According to rev-vdW-DF2, the reaction MoO((CH3)3CN)* → MoO* + (CH3)3CN* on Mo(111) has a Mo-N separation at the saddle point for the dissociating bond of 3.19 Å, a magnitude of the imaginary vibrational wavenumber at the saddle point, slab kept rigid of 26 cm-1, a net Bader charge of the adsorbate at the transition state of -1.47 e and a ZPVE correction to the forward barrier height of -0.03 eV.
According to rev-vdW-DF2, *MoO$_2$(NH)Cl → *MoO$_2$Cl + *NH on β-Mo$_2$N(001) (Mo/N-terminated) has a Mo-N separation at the saddle point for the dissociating bond of 2.90 Å, a magnitude of the imaginary vibrational wavenumber at the saddle point, slab kept rigid of 210 cm-1, a net Bader charge of the adsorbate at the transition state of -1.82 e and a ZPVE correction to the forward barrier height of -0.04 eV.
According to rev-vdW-DF2, the reaction Mo(CH3C(CH2)(CH3)N)((CH3)3CN)(N(CH3)2)2* → Mo((CH3)3CN)(N(CH3)2)2* + CH3C(CH2)(CH3)N* on Si-terminated tetragonal MoSi2(112) (remark: the barrier may be far too high, as the path may not begin at the reactant's lowest pose) has a Mo-N separation at the saddle point for the dissociating bond of 3.19 Å, a magnitude of the imaginary vibrational wavenumber at the saddle point, slab kept rigid of 74 cm-1, a net Bader charge of the adsorbate at the transition state of -2.65 e and a ZPVE correction to the forward barrier height of 0.00 eV.